Formula & System & Functional & Remark & Result \\
\hline
amorphous ternary oxide containing gallium and zinc in a mole ratio of 1 to 5 & O atom (bonded to 4 Zn; 3.09 Å from the defect) at interstitial H (charge -1; as a hydroxyl; nearest metals Zn at 2.4 Å, Zn at 2.6 Å, Zn at 2.7 Å, Zn at 2.7 Å and Zn at 2.7 Å) & LAK on r2SCAN geometries & such values missed their lab check; a learned potential made the glass; metals trap two of the electrons, and in HSE06 such forms are almost never as stable as charge +1; includes a lasting rearrangement of the glass & ¹⁷O NMR quadrupolar coupling parameter C_Q -2.34 MHz \\
amorphous In-Ga-Zn oxide (In:Ga:Zn = 5:1:3) & O atom (bonded to 1 In, 1 Ga and 1 Zn; to 1 In, 1 Ga and 2 Zn without the defect; 2.39 Å from the defect) at an O vacancy holding one H (charge +1; as H on metal; the missing O was bonded to 2 In and 2 Zn; nearest metals Zn at 1.9 Å, Zn at 2.0 Å, In at 2.2 Å, In at 2.4 Å and Ga at 3.3 Å) & r²SCAN & such values missed their lab check; a learned potential made the glass; the sign means little, as η is near 1 & ¹⁷O NMR quadrupolar coupling parameter C_Q -3.83 MHz; quadrupolar asymmetry parameter η$_{Q}$ 0.90 \\
amorphous In-Ga-Zn oxide (In:Ga:Zn = 1:2:1) & O atom (bonded to 3 Ga and 1 Zn at 1.89 to 2.15 Å), defect-free, quenched sample 7 & r2SCAN with semicore states & such values missed their lab check; a learned potential made the glass & ¹⁷O NMR quadrupolar coupling parameter C_Q 3.23 MHz \\
amorphous ternary oxide containing indium and zinc in a mole ratio of 1 to 2 & O atom (bonded to 4 In; 3.72 Å from the defect) at interstitial H (charge -1; as H on metal; nearest metals Zn at 1.8 Å, In at 1.9 Å, In at 2.3 Å, Zn at 2.8 Å and Zn at 3.2 Å) & r²SCAN & such values missed their lab check; a learned potential made the glass; usually not the lowest form at this charge; includes a lasting rearrangement of the glass & ¹⁷O NMR quadrupolar coupling parameter C_Q -0.63 MHz; quadrupolar asymmetry parameter η$_{Q}$ 0.65 \\
amorphous ternary oxide containing indium and gallium in a mole ratio of 3 to 1 & O atom (bonded to 4 In; 3.31 Å from the defect) at interstitial H (charge -1; as a hydroxyl; nearest metals Ga at 2.3 Å, Ga at 2.4 Å, In at 2.8 Å, In at 3.0 Å and In at 3.1 Å) & HSE06 on r2SCAN geometries & such values missed their lab check; a learned potential made the glass; it may ionize in a larger cell; metals trap two of the electrons, and in HSE06 such forms are almost never as stable as charge +1 & ¹⁷O NMR quadrupolar coupling parameter C_Q -2.31 MHz \\
a-InGaZnO (In:Ga:Zn = 4:1:1) & O atom (bonded to 2 In and 1 Ga; to 3 In and 1 Ga without the defect; 2.44 Å from the defect) at an O vacancy (charge 0; the missing O was bonded to 2 In, 1 Ga and 1 Zn; nearest metals Zn at 1.7 Å, Ga at 2.0 Å, In at 2.4 Å, In at 2.6 Å and Ga at 3.2 Å) & HSE06 on r2SCAN geometries & such values missed their lab check; a learned potential made the glass; the sign means little, as η is near 1 & ¹⁷O NMR quadrupolar coupling parameter C_Q -3.67 MHz \\
a-InGaZnO (In:Ga:Zn = 5:1:6) & O atom (bonded to 4 Zn; 2.57 Å from the defect) at an O vacancy holding one H (charge -1; as H on metal; the missing O was bonded to 2 In and 2 Zn; nearest metals Zn at 2.0 Å, In at 2.0 Å, Zn at 2.2 Å, In at 2.4 Å and Zn at 3.1 Å) & LAK on r2SCAN geometries & such values missed their lab check; a learned potential made the glass; it may ionize in a larger cell; metals trap two of the electrons, and in HSE06 such forms are almost never as stable as charge +1 & ¹⁷O NMR quadrupolar coupling parameter C_Q -2.14 MHz \\
amorphous In-Ga-Zn oxide (In:Ga:Zn = 1:3:6) & O atom (bonded to 1 In, 1 Ga and 1 Zn; 2.66 Å from the defect) at an O vacancy holding one H (charge -1; as H on metal; the missing O was bonded to 1 Ga and 3 Zn; nearest metals Zn at 1.5 Å, Ga at 1.7 Å, Zn at 2.0 Å, Zn at 2.3 Å and Ga at 3.4 Å) & r²SCAN & such values missed their lab check; a learned potential made the glass; metals trap two of the electrons, and in HSE06 such forms are almost never as stable as charge +1 & ¹⁷O NMR quadrupolar coupling parameter C_Q 5.07 MHz; quadrupolar asymmetry parameter η$_{Q}$ 0.66 \\